Crystal; Symmetry; Functional; Result
AgBS2; C2/c; vdW-DF3-opt1; mean atomic volume 18.6 Å³/atom
CuZrBa; P4/nmm; HISS+SOC; calculated band gap E_g 0.00 eV